crystal & system & functional & remark & minimum O–Al bond length [Å] & length of the longest oxygen–aluminum bond [Å] \\
\hline
hydroxyl-terminated alpha-Al$_{2}$O$_{3}$(0001) with 5.1 terminal and 5.1 bridging OH groups per square nanometer & surface O atom (bonded to 3 Al; 2.3 Å below the adsorbate-free surface's top heavy atom) beside the adsorbed product of the step O-H* + ZrCp(NMe2)3 → O-Zr(C5H5)(NMe2)2* + HNMe2, surface coverage 0.73 nm⁻² & r2SCAN+rVV10 & the product may have lower forms & 1.72 & 1.89 \\